Calculated properties

Hg2ZnSe2Te (I-4m2) | DFT (LDA) | incompressibility 57 GPa
Al1 Ga4 N2 P2 Sb1 (Imm2) | PET-MAD-S 1.6 (machine-learned potential) | incompressibility 98 GPa
F6 N1 O2 P1 (C2/m) | rVV10 | incompressibility 20 GPa
PdPtTe10 (P-1) | PET-OMat-S (machine-learned potential) | incompressibility 37 GPa